First-principles data

DFT-r2SCAN predicts that amorphous (Ta2O5)0.46(GeO2)0.307(SiO2)0.131(WO3)0.102 (remark: a learned potential made the glass) has a total dielectric constant (electronic + ionic) of 13.684.

DFT-r2SCAN gives amorphous (In2O3)0.299(SnO2)0.377(SiO2)0.325 (remark: a learned potential made the glass) a total dielectric constant (electronic + ionic) of 12.852.

DFT-r2SCAN gives amorphous (ZnO)0.66(ZrO2)0.26(SnO2)0.08 (remark: a learned potential made the glass) a total dielectric constant (electronic + ionic) of 15.111.

DFT-r2SCAN predicts that amorphous (Ta2O5)0.566(Nb2O5)0.142(TiO2)0.23(La2O3)0.062 (remark: a learned potential made the glass) has a total dielectric constant (electronic + ionic) of 23.099.

DFT-r2SCAN predicts that amorphous Al0.51Si0.49O1.226N0.346 (remark: a learned potential made the glass) has a total dielectric constant (electronic + ionic) of 7.274.

DFT-r2SCAN predicts that amorphous (Ta2O5)0.299(SiO2)0.347(ZrO2)0.264(Al2O3)0.09 (remark: a learned potential made the glass) has a total dielectric constant (electronic + ionic) of 12.215.

DFT-r2SCAN gives amorphous (SiO2)0.6(MgO)0.4 (remark: a learned potential made the glass) a total dielectric constant (electronic + ionic) of 6.133.

DFT-r2SCAN predicts that amorphous Sn54Al24Zn22 oxide (remark: a learned potential made the glass) has a total dielectric constant (electronic + ionic) of 14.357.